Simulation summary

With DFT (r2SCAN), we obtain for the (11-20) surface of NiCu3Al (space group R3m) (5.2 Å film) (remark: doubtful: it includes the strain energy of another functional's geometry) a surface energy σ of 1.6 J/m2.

Calculations on the (11-20) face of SrSn2As2 (space group R-3m, rhombohedral) (4.2 Å thick layer) with DFT (PBEsol) yield a surface energy σ of 0.6 J/m2.

Calculations on the (10-10) face of PtCu2 (space group P-3m1, trigonal) (6.9 Å thick layer) with MEAM (force field) yield a surface energy σ of 1.6 J/m2.

With DFT (r2SCAN), we obtain for the (010) face of WAs2 (space group C2/m, monoclinic) (9.9 Å thick layer) a surface energy σ of 1.4 J/m2.

Calculations on the (11-20) face of Hf3NbC2Si2 (space group P3m1, trigonal) (6.4 Å thick layer) with TM (remark: doubtful: it includes the strain energy of another functional's geometry) yield a surface energy σ of 2.6 J/m2.

Calculations on the (010) surface of Ni2Cu13 (space group P-1) (10.7 Å film) with vdW-DF2 (remark: doubtful: it includes the strain energy of another functional's geometry) yield a surface energy σ of 1.3 J/m2.

Calculations on the (10-11) surface of BaCa2P2 (space group P-3m1) (10.8 Å film) with hybrid DFT (HSE06) yield a surface energy σ of 0.5 J/m2.

Calculations on the (010) face of Ga4AlP3Sb2 (space group Cm, monoclinic) (8.1 Å thick layer) with DFT (r2SCAN) yield a surface energy σ of 0.7 J/m2.

Calculations on the (010) face of Ga2AlAsSe3 (space group Cm, monoclinic) (7.7 Å thick layer) with hybrid DFT (HSE06) (remark: doubtful: the cells may differ in a second way, such as a distortion that only some of them made, so their differences needn't come from the stated change) yield a surface energy σ of 0.4 J/m2.

With PET-OMat-S (machine-learned potential), we obtain for the (111) face of Ti6Ga2C (space group Fm-3m, cubic) (9.4 Å thick layer) a surface energy σ of 1.7 J/m2.

Calculations on the (111) face of PdZn3 (space group Pm-3m, cubic) (4.4 Å thick layer) with DFT (LDA) (remark: doubtful: it includes the strain energy of another functional's geometry) yield a surface energy σ of 1.3 J/m2.

Calculations on the (010) surface of TiWO5 (space group Cm) (5.7 Å film) with PET-OMat-S (machine-learned potential) yield a surface energy σ of 0.7 J/m2.